DFT results

Compound, Space group, Theory, Result
TiP-type ZrAs, P63/mmc, "phonons alone in r2SCAN, at 300 K", "electron mean free path λ at 300 K (r2SCAN, with any SOC correction) 7.7 nm; resistivity due to phonon scattering at 300 K, calculated with the r2SCAN functional and any correction for spin-orbit interaction 36.77 μΩ cm"
HfTiGe4, No. 38, "the Boltzmann equation for a metal (on r2SCAN's electron-phonon coupling, with PBEsol's spin-orbit correction)", "electron mean free path λ at 300 K (r2SCAN, with any SOC correction) 8.7 nm; resistivity due to phonon scattering at 300 K, calculated with the r2SCAN functional and any correction for spin-orbit interaction 37.76 μΩ cm; r2SCAN resistivity of a square wire of width 8 nm at 300 K, including any spin-orbit correction 52.8 μΩ cm; τ_Drude(300 K) 14.77 fs; maximum-to-minimum directional resistivity ratio from r2SCAN with any spin-orbit coupling correction 3.63; phonon-limited resistivity at 300 K along the most conductive direction (r2SCAN, with any spin-orbit correction) 27.71 μΩ cm"
Nb2B3, No. 63, "phonons alone in r2SCAN, at 300 K", "electron mean free path λ at 300 K (r2SCAN, with any SOC correction) 9.8 nm; ρph(300 K) 11.90 μΩ cm"
Sc6CN2, C2/m, "phonons alone in r2SCAN, at 300 K", "electron mean free path λ at 300 K (r2SCAN, with any SOC correction) 6.4 nm; ρph(300 K) 31.64 μΩ cm"
Na5Sn2, R-3m, "the Boltzmann equation for a metal (on r2SCAN's electron-phonon coupling, with PBEsol's spin-orbit correction)", "electron mean free path λ at 300 K (r2SCAN, with any SOC correction) 10.9 nm; ρph(300 K) 34.95 μΩ cm; r2SCAN resistivity of a square wire of width 8 nm at 300 K, including any spin-orbit correction 63.3 μΩ cm; electron Drude lifetime τD at T = 300 K from r2SCAN, with spin–orbit correction if any 17.9 fs; maximum-to-minimum directional resistivity ratio from r2SCAN with any spin-orbit coupling correction 1.76; phonon-limited resistivity at 300 K along the most conductive direction (r2SCAN, with any spin-orbit correction) 29.90 μΩ cm"
Ca2Zn7Ga, No. 115, "phonons alone in r2SCAN, at 300 K", "electron mean free path λ at 300 K (r2SCAN, with any SOC correction) 7.0 nm; ρph(300 K) 15.67 μΩ cm"
MgPt7, Fm-3m, "the Boltzmann equation for a metal (on r2SCAN's electron-phonon coupling, with PBEsol's spin-orbit correction)", "electron mean free path λ at 300 K (r2SCAN, with any SOC correction) 5.4 nm; resistivity due to phonon scattering at 300 K, calculated with the r2SCAN functional and any correction for spin-orbit interaction 16.64 μΩ cm; r2SCAN resistivity of a square wire of width 8 nm at 300 K, including any spin-orbit correction 26.6 μΩ cm; electron Drude lifetime τD at T = 300 K from r2SCAN, with spin–orbit correction if any 9.1 fs; maximum-to-minimum directional resistivity ratio from r2SCAN with any spin-orbit coupling correction 1.00; phonon-limited resistivity at 300 K along the most conductive direction (r2SCAN, with any spin-orbit correction) 16.64 μΩ cm"
D1a MoNi4, -, "phonons alone in r2SCAN, at 300 K", "electron mean free path λ at 300 K (r2SCAN, with any SOC correction) 3.8 nm; resistivity due to phonon scattering at 300 K, calculated with the r2SCAN functional and any correction for spin-orbit interaction 33.51 μΩ cm"